{"formula": "the Σ9 (114)[1-10] symmetric tilt grain boundary in bcc Mo", "xc": "r²SCAN", "remark": "not checked against measurements", "work of separation [J/m²]": 4.62}
{"formula": "Σ49 (9-14)[11-2] symmetric tilt grain boundary in bcc Ta", "xc": "RPBE", "remark": "not checked against measurements; may depend on the cell's size", "work of separation [J/m²]": 3.70}
{"formula": "the Rh2Si-terminated MnP-type RhSi(101) / 7.7 O atoms per nm² / Rh2Si-terminated MnP-type RhSi(101) junction", "case": "listed from the bottom up, close-packed rows parallel, the two leads twinned", "xc": "RPBE", "remark": "the same calculation in r2SCAN missed its lab check; an idealized interface; the parted faces rebuild; a lower structure may exist", "work of separation (at the weakest cut) [J/m²]": 1.58}
{"formula": "Σ39 (111) twist grain boundary in fcc Rh", "xc": "r²SCAN", "remark": "not checked against measurements", "work of separation [J/m²]": 3.86}
{"formula": "Σ7 (111) twist grain boundary in fluorite NiSi2", "xc": "RPBE", "remark": "not checked against measurements", "work of separation [J/m²]": 1.07}
{"formula": "C at 7 atoms per nm² sandwiched by MnP-type NiSi(010) on either side", "case": "listed from the bottom up, close-packed rows parallel", "xc": "RPBE", "remark": "the same calculation in r2SCAN missed its lab check; an idealized interface; a lower structure may exist", "work of separation (at the weakest cut) [J/m²]": 1.89}
{"formula": "the Σ7 (21-30) twin boundary in WC-type MoP", "xc": "r²SCAN", "remark": "not checked against measurements", "work of separation [J/m²]": 3.85}
{"formula": "Σ19 (532)[-111] symmetric tilt grain boundary in diamond-cubic Ge", "xc": "r²SCAN", "remark": "not checked against measurements; a lower structure may exist; the cut leaves faces that lie above the crystal's plain ones; may depend on the cell's size", "work of separation [J/m²]": 1.77}